Calculated properties

PBEsol at r2SCAN's lattice predicts that interstitial Mg in diamond cubic Si (space group Fd-3m) (charge +2, Td symmetry) has an average Mg–Si bond length (4 bonds of the defect Mg, 64-site supercell, single k-point) of 2.508 angstrom.